With DFT (r2SCAN), we obtain for trigonal ordered MgS$_{0.125}$Se$_{0.875}$ [P3m1] an electron effective mass m* of 0.23 mₑ.

With optB88-vdW, we obtain for orthorhombic CsTlF$_2$ [Amm2] (remark: doubtful: it relaxed to a cell whose proportions differ from the given one's by over 8%; without LO-TO splitting) a highest-frequency Γ mode without LO–TO splitting of 220 cm⁻¹.

Calculations on rhombohedral PbHfS$_3$ [R3c] with DFT (PBEsol) yield a relative energy E$_{rel}$ (reference: Pm$\bar{3}$m structure) of -190.1 meV/atom.

With PET-OMat-S (machine-learned potential), we obtain for tetragonal Tl$_2$AsBi [I$\bar{4}$2d] ((110) plane strained biaxially by +2.4%) an average volume per atom of 38.5 Å³/atom.

Calculations on Al2GaInSb4 [P222] with hybrid DFT (HSE06) yield an average DOS within approximately ±0.2 eV of the Fermi level of 0.303 states/eV per atom.

With hybrid DFT (HSE06), we obtain for tetragonal Ba$_2$SeH$_2$ [I4/mmm] a lattice parameter along the a axis of 4.182 Å, a unit-cell edge length c of 13.82 Å, a density of 4.885 g/cm³, a mean nearest-neighbour (NN) spacing of 2.804 Å, a shortest bond length from Ba to its first coordination sphere of 2.632 Å and a longest center-to-vertex distance in the Ba coordination polyhedron of 2.632 Å.

With vdW-DF-cx, we obtain for Zr3SSe3Te2 [P3m1] (-2.4% biaxial strain in the (0001) plane) an average volume per atom of 24.8 Å³/atom.

With hybrid DFT (HSE06), we obtain for monoclinic Ge$_2$Te$_5$ [C2/m] a lattice parameter along the a axis of 14.10 Å, a cell length b of 4.154 Å, a unit-cell edge length c of 9.732 Å, a density of 5.639 g/cm³, a mean nearest-neighbour (NN) spacing of 2.735 Å and a conventional unit-cell parameter β of 126.0 °.

Calculations on tetragonal SrLaGaO$_4$ [I4mm] with TPSS yield an electron effective mass m* of 0.65 mₑ.

With SevenNet-l3i5 (machine-learned potential), we obtain for monoclinic BiNbO$_4$ [C2/c] ((010) plane strained biaxially by +0.75%) an elastic strain energy of 1.067 meV/atom and an average of the two in-plane principal stresses (tension taken as positive) of 1.634 GPa.

Calculations on rhombohedral AuCuBr$_6$ [R$\bar{3}$] with PET-OMat-S (machine-learned potential) yield an average volume per atom of 28.5 Å³/atom.

Calculations on lithium aluminum selenide [I$\bar{4}$2d] with DFT (PBEsol) yield a Debye temperature Θ$_D$ from the average sound velocity of 258.8 K.